First-principles data

[r²SCAN] Ti3GaC2 (space group P63/mmc), (10-12)-oriented surface, terminated by a half-occupied layer of Ga2C2 over Ti: work function = 4.52 eV
[HSE06] 3C-SiC (space group F-43m), complex formed by an Al substitutional on Si and a B substitutional on C: net spin moment (charge 0) = 0 μB, net spin moment (charge -1) = 1 μB, net spin moment (charge -2) = 0 μB
[r2SCAN+rVV10] Cu3Ga3Te4Se2 (space group C2), neutral Cu vacancy, site 4c at 0.04 0 0.29, Cu-rich: unrelaxed formation energy = 0.29 eV
[HSE06] Pt0.762Ti0.238Se2 (space group P-3m1), random alloy: calculated band gap = 0.70 eV